Computed values

Compound, Symmetry, Method, Volume [Å³ per atom]
TcThCaH6, "F-43m, cubic", DFT (r2SCAN), 11